DFT results

We ran GGA-PBEsol on Ru_6 cluster supported on a MoTe$_2$ monolayer (before reaction with the surface) (remark: the same calculation in r2SCAN+rVV10 missed its lab check; rests on an intact structure that is metastable against reacting with the surface; its magnetic state differs between methods; the flat form isn't level) and found that its energy of the heaped or upright form less the flat-lying form is -0.93 eV.